Computed values

Within HSE06 (partly with r²SCAN force constants) + T-matrix and Boltzmann transport, Pd incorporated on the Mg sublattice (Pd_Mg) in MgO (charge state 0, 2 unpaired spins, defect concentration 1e20 cm⁻³) (remark: the same calculation in r2SCAN missed its lab check; leaves out scattering by the defect's spin or reorientation) is found to have a mean phonon-defect scattering rate τ⁻¹ at 2 THz from the mass perturbation V_M alone of 1.6 ns⁻¹, a mean phonon-defect scattering rate τ⁻¹ at 3 THz from the mass perturbation V_M alone of 18 ns⁻¹, a mean phonon-defect scattering rate τ⁻¹ at 4 THz from the mass perturbation V_M alone of 230 ns⁻¹, a mean phonon-defect scattering rate τ⁻¹ at 6 THz from the mass perturbation V_M alone of 81 ns⁻¹, a mean phonon-defect scattering rate τ⁻¹ at 8 THz from the mass perturbation V_M alone of 30 ns⁻¹ and a mean phonon-defect scattering rate τ⁻¹ at 12 THz from the mass perturbation V_M alone of 21 ns⁻¹.

Ni incorporated on the Ga sublattice (Ni_Ga) in GaN (1 × 10^20 defects per cm^3, each with charge -1 and 2 unpaired electrons, no phonon scattering by free carriers) was studied in PBEsol (partly with r²SCAN force constants) + T-matrix and Boltzmann transport (remark: the same calculation in r2SCAN missed its lab check on dopants that give free carriers; leaves out scattering by the defect's spin or reorientation; from a small supercell, whose images affect the defect strongly; sensitive to a small gap between the defect's levels), where its mean phonon-defect scattering rate τ⁻¹ at 1 THz from the mass perturbation V_M alone equals 0.0012 ns⁻¹, its mean phonon-defect scattering rate τ⁻¹ at 1.5 THz from the mass perturbation V_M alone equals 0.0063 ns⁻¹, its mean phonon-defect scattering rate τ⁻¹ at 2 THz from the mass perturbation V_M alone equals 0.021 ns⁻¹, its mean phonon-defect scattering rate τ⁻¹ at 3 THz from the mass perturbation V_M alone equals 0.13 ns⁻¹, its mean phonon-defect scattering rate τ⁻¹ at 4 THz from the mass perturbation V_M alone equals 0.70 ns⁻¹ and its mean phonon-defect scattering rate τ⁻¹ at 6 THz from the mass perturbation V_M alone equals 3.9 ns⁻¹.